First-principles data

[r2SCAN] TaNiP (P-62m, No. 189): density = 11.66 g/cm³, energy above competing phases = 73 meV/atom, cohesive energy = 6.07 eV/atom, states at Fermi level = 0.44 per eV per atom
[PBE] Sr2RhH5 (P4/nmm, No. 129): density = 4.21 g/cm³, energy above competing phases = -14 meV/atom, cohesive energy = 3.10 eV/atom [measured: Sr2RhH5 (fluorite-type metal lattice, Fm-3m): density 4.2 g/cm³]
[r2SCAN+rVV10] CaBi3O4Br3 (I4mm): density = 7.35 g/cm³, cohesive energy = 4.00 eV/atom
[r2SCAN+rVV10] NaSbSe2 (C2/c, No. 15): density = 4.74 g/cm³, energy above competing phases = -53 meV/atom, cohesive energy = 3.08 eV/atom [measured: NaSbSe2 (β, NaCl type, high-temperature modification, Fm-3m): density 4.73 g/cm³ (X-ray density)]